{"formula": "ceria (CeO2)", "sg": "Fm-3m", "case": "+1.5% uniaxial strain along [111]", "xc": "PET-OMat-S (machine-learned potential)", "energy relative to the unstrained cell [meV/atom]": 1.223, "uniaxial stress, positive in tension [GPa]": 1.924}
{"formula": "Ga3Al3NAs5", "sg": "Pmm2", "case": "+1.6% biaxial strain in the (001) plane, other dimensions held", "xc": "MACE-MPA-0 (machine-learned potential)", "energy relative to the unstrained cell [meV/atom]": 5.118, "mean in-plane stress, positive in tension [GPa]": 2.346}
{"formula": "ordered WSe1.5S0.5", "case": "two-dimensional structure, +0.5% biaxial strain in its plane", "xc": "Stillinger-Weber (force field)", "energy relative to the unstrained cell [meV/atom]": 0.726, "mean in-plane stress, positive in tension [N/m]": 0.752}
{"formula": "SnHfSiO6", "sg": "P2", "case": "+2% uniaxial strain along [010]", "xc": "GGA-PBEsol", "energy relative to the unstrained cell [meV/atom]": 0.986, "uniaxial stress, positive in tension [GPa]": 0.810}